Compound, Space group, System, Method, Anti-site defect concentration at T = 1000 K (MLIP-trained CE) [%], E_ord (MLIP-CE) [meV per atom]
orthorhombic Th2YH6, Immm, pair: Th Y, "PET-MAD, in a cluster expansion on structures that the potential relaxed and DFT didn't", 66.7, 1
orthorhombic Zn2CdTeIBr3, Imm2, pair: Br I, "PET-MAD, in a cluster expansion on structures that the potential relaxed and DFT didn't", 72.4, 0.0